DFT results

Formula; Space group; Case; Method; Remark; Electron effective mass [m0]
Zr3TiO8; I-42m; +1.6% biaxial strain in the (001) plane; hybrid DFT (HSE06); doubtful; 1.50
CsHgTlCl6; P312, trigonal; -; hybrid DFT (HSE06); -; 0.85
C16H22O8; P-1, triclinic; at 1 GPa; HSE06+D3(BJ); doubtful; 8.73
LaAuSnS3; Cmcm, orthorhombic; -; DFT (PBEsol); -; 0.44